First-principles data

[r2SCAN+rVV10] tetragonal Ca2Co3As4 (P-4m2, no. 115): ρ_calc = 5.95 g/cc, formation energy with respect to competing phases = 57 meV atom⁻¹, cohesive energy (E_coh) = 4.14 eV atom⁻¹, DOS at the Fermi level = 0.50 per eV per atom
[a fit to the RPA's screening (on r2SCAN's bands)] orthorhombic MgCrO4 (Cmcm, no. 63): screening wave vector = 1.38 Å⁻¹
[MPB, on r2SCAN with the gap of HSE06] tetragonal AgGa2AsSe2 (I-4m2, no. 119): shortest wavelength with anomalous dispersion in a waveguide = 1885 nm
[r2SCAN+rVV10] monoclinic B2S2O9 (C2, no. 5): bulk elastic modulus = 42 GPa
[r2SCAN] tetragonal Rh4Zn3Sb (I4/mmm, no. 139): 300 K resistivity of 8-nm-wide square nanowires calculated with the r²SCAN functional = 32.3 μΩ cm
[r2SCAN] cubic LiRu2Si (Fm-3m, no. 225), (210)-oriented surface: E_surf = 1.9 J m⁻²
[r2SCAN] Ti2P (Pnma), (101) surface: WF = 4.0 eV
[r2SCAN] trigonal Mg2HgTe3 (P3m1, no. 156): ρ_calc = 5.10 g/cc, formation energy with respect to competing phases = 8 meV atom⁻¹, cohesive energy (E_coh) = 2.55 eV atom⁻¹
[Boltzmann equation in the hybrid HSE06] orthorhombic TlP5 (Pmc2_1, no. 26): proportion of lattice thermal conductivity due to interband phonon tunnelling at 300 K (Boltzmann transport, HSE06) = 20.00 %, mode-averaged relative phonon linewidth ⟨Γ/ω⟩ (HSE06 + BTE, 300 K) = 7.10 %, orientation-averaged phonon thermal conductivity at 300 K calculated with the HSE06 hybrid functional = 0.70 W/(m·K)
[Boltzmann equation in the hybrid HSE06] cubic BaLa2O4 (Fd-3m, no. 227): proportion of lattice thermal conductivity due to interband phonon tunnelling at 300 K (Boltzmann transport, HSE06) = 5.91 %, κL,max/κL,min at 300 K (HSE06, BTE) = 1.00, HSE06 lattice thermal conductivity along the least conductive direction at 300 K = 7.00 W/(m·K), mode-averaged relative phonon linewidth ⟨Γ/ω⟩ (HSE06 + BTE, 300 K) = 3.02 %, average κL at 300 K (HSE06, BTE) = 7.00 W/(m·K)
[ensemble Monte Carlo (on r2SCAN's valleys corrected by HSE06)] chalcopyrite MgSiAs2: drift velocity of electrons in an electric field of 100 kV/cm = 0.94 10⁷ cm/s
[the Boltzmann equation for a metal (on r2SCAN's electron-phonon coupling, with PBEsol's spin-orbit correction)] hexagonal Zr2GeTe (P6_3/mmc, no. 194), spin-orbit: if heavy: ρph(300 K) from r2SCAN with any SOC correction = 33.24 μΩ cm, phonon-limited resistivity at 300 K along the most conductive direction (r2SCAN, with any spin-orbit correction) = 30.06 μΩ cm, resistivity along the most resistive direction divided by that along the least resistive (r²SCAN, any spin-orbit correction included) = 1.40, r2SCAN electron mean free path at 300 K, including any spin-orbit correction = 13.0 nm, Drude relaxation time at 300 K (r2SCAN, with any spin-orbit correction) = 26.2 fs, r2SCAN resistivity of a square wire of width 8 nm at 300 K, including any spin-orbit correction = 66.7 μΩ cm
[r2SCAN] rhombohedral KScSe2 (R-3m, no. 166): net magnetization = 0.0 μ_B/atom
[r2SCAN+rVV10] orthorhombic ZrMnSi (Pnma, no. 62): light transmittance τv of a layer of thickness 10 nm under daylight illumination = 22 %, plasmonic quality factor −ε1/ε2 at 633 nm = 0.00, power reflection coefficient at 633 nm = 51 %, reflectance contrast between polarisations at 633 nm = 9 points
[r2SCAN] Cs2AgBiCl6 double perovskite (Fm-3m, no. 225): electronic part of the relative permittivity at the r²SCAN level = 3.88
[HSE06] Ca3Sn2N2 (P21/m): cell volume per atom = 22 Å^3/atom
[r2SCAN] orthorhombic GdPd (Cmcm, no. 63), (101)-oriented surface: E_surf = 1.1 J m⁻²
[r2SCAN+rVV10] orthorhombic Ba3CeS7 (Imm2, no. 44): ρ_calc = 4.25 g/cc, formation energy with respect to competing phases = 6 meV atom⁻¹, cohesive energy (E_coh) = 4.93 eV atom⁻¹
[r2SCAN+rVV10] rhombohedral Th2Zn2Te (R-3m, no. 166), (01-12)-oriented surface: E_surf = 1.4 J m⁻²
[HSE06] cubic Bi4Ge3O12 (I-43d, no. 220): calculated smallest valence-to-conduction band separation at the same k-point = 5.04 eV, ρ_calc = 6.94 g/cc, formation energy with respect to competing phases = -35 meV atom⁻¹; vs lab value: band gap = 4.1 eV (eulytite, 298 K, approximate value), density = 7.1 g/cm³ (single crystal)
[r2SCAN+rVV10, from the optical spectrum] Sn5SbTe4 (R-3m): plasma frequency of the conduction electrons = 3.65 eV
[r2SCAN] orthorhombic YRu2Al10 (Cmcm, no. 63), (100)-oriented surface: E_surf = 1.4 J m⁻²
[r2SCAN] rhombohedral In3Te2 (R-3m, no. 166): charge-current spin polarization Pj (majority spin positive) = 0.00 %, smallest principal value of the plasma frequency tensor = 3.47 eV, intraband plasma frequency maximised over crystal directions = 4.73 eV, resistivity–MFP product = 23.1 10⁻¹⁶ Ω m², ρλ along the best axis = 20.1 10⁻¹⁶ Ω m², resistivity–mean free path product along the least favorable axis = 33.2 10⁻¹⁶ Ω m²
[r2SCAN+rVV10] orthorhombic PdSnSe2 (Imma, no. 74): cell volume per atom = 24 Å^3/atom
[r2SCAN+rVV10, without spin-orbit coupling, over all directions] YInTe3 (Ama2): electron band mass = 0.37 m0
[r2SCAN+rVV10] tetragonal CuGa2AsTe2 (I-4m2, no. 119): net magnetization = 0.0 μ_B/atom
[r2SCAN with independent particles and HSE06's gap, where absorption reaches 1 per μm] monoclinic Cu2ZnSiTe3S (Cm, no. 8) (remark: by direct transitions alone, 0.35 eV above the indirect gap): photon energy at which the absorption coefficient reaches 1 μm⁻¹ = 1.47 eV
[r2SCAN] Ca3Pd7Si4 (C2/m): intraband plasma energy at the r2SCAN level = 3.13 eV, 300 K resistivity of 8-nm-wide square nanowires calculated with the r²SCAN functional = 51.3 μΩ cm, ρph(77 K) from Ziman's formula with r2SCAN = 7.41 μΩ cm, Drude mean free time of electrons at 300 K from the r2SCAN functional = 10.7 fs, r2SCAN phonon-limited TCR at 300 K = 0.368 % per K, resistivity anisotropy ρ_max/ρ_min (r2SCAN) = 1.82
[r2SCAN] cubic Sc3MgO (Pm-3m, no. 221), (100)-oriented surface: E_surf = 1.3 J m⁻²
[r2SCAN+rVV10] Ag2CdSnSe3S (Cm): bulk elastic modulus = 53 GPa
[r2SCAN] monoclinic ordered ZnGeAs1.5P0.5 (C2, no. 5): κL along the highest-κ direction at 300 K (r2SCAN, BTE) = 19.67 W/(m·K)
[r2SCAN+U] SrLaFeSnO6 (Pc), (10-1) surface: E_surf = 1.3 J m⁻²